DFT results

Formula; Symmetry; measured; Functional; Result
TiAuGa2; Cmcm; -; r2SCAN meta-GGA; "reflectivity at 450 nm 52 %; reflectivity at 550 nm 55 %; reflectivity at 633 nm 58 %; reflectivity at 650 nm 58 %"
P2O5; Fdd2; "density 2.7 g/cm³ (orthorhombic); P4O10 (phase not stated): cohesive energy 6734.3 kJ/mol (enthalpy of atomisation at 298 K)"; r2SCAN meta-GGA; "ΔE_hull 7 meV/atom; cohesive energy per atom 5.11 eV per atom; density 2.66 g/cm³"
rhombohedral Sc3ZrRh4; R-3m; -; r2SCAN meta-GGA; electric field gradient Vzz at Zr 0.03 ×10²¹ V/m²
Ca4PtO6; R-3c; -; r2SCAN meta-GGA; "electron density-of-states effective mass 6.0 mₑ; 300 K effective density of conduction-band states NC 3.7e+20 per cm³; ΔE to next CB 0.00 eV; effective mass of holes 4.2 mₑ; hole DOS effective mass 9.3 mₑ; VB effective density of states at room temperature 7.1e+20 per cm³"